First-principles data

LDA run on Ti2VMoSi8 (C222, orthorhombic), strained +4.5% in shear between [100] and [001] finished: mean density of states in a window of roughly ±0.4 eV centred on EF = 0.361 states/eV per atom, energy relative to the unstrained structure = 11.80 meV atom⁻¹, shear stress = 6.405 GPa
rVV10 run on VAsCl (Amm2), -3% biaxial strain in the (100) plane finished: mean density of states in a window of roughly ±0.4 eV centred on EF = 0.605 states/eV per atom, spin polarization P close to the Fermi level = 4.19 %
LAK run on VTaNb2N4 (P3m1, trigonal), P3m1 configuration, 9% heteroatomic pairs finished: mean density of states in a window of roughly ±0.4 eV centred on EF = 0.110 states/eV per atom
PBE run on CaZrRh6Si4 (P6/mmm, hexagonal) (remark: doubtful) finished: mean density of states in a window of roughly ±0.4 eV centred on EF = 0.373 states/eV per atom
PBE run on SnCd6SeTe6 (Cm, monoclinic), lattice parameters set to SnGe6SeTe6 values finished: mean density of states in a window of roughly ±0.4 eV centred on EF = 0.197 states/eV per atom
WC run on CrTiCN (Cm) finished: mean density of states in a window of roughly ±0.4 eV centred on EF = 0.394 states/eV per atom, maximum atom-resolved spin moment = 1.617 μ_B
r2SCAN+D3(BJ) run on Pt4SSe4Te3 (Cm, monoclinic), +1.2% isotropic strain within the (001) plane finished: mean density of states in a window of roughly ±0.4 eV centred on EF = 0.250 states/eV per atom, energy relative to the unstrained structure = 2.118 meV atom⁻¹, ⟨σ∥⟩ (tension positive) = 1.328 GPa
PBEsol run on HfTi3N2 (Pmn21, orthorhombic), +2.4% isotropic strain within the (001) plane finished: mean density of states in a window of roughly ±0.4 eV centred on EF = 0.540 states/eV per atom, energy relative to the unstrained structure = 15.51 meV atom⁻¹, ⟨σ∥⟩ (tension positive) = 8.077 GPa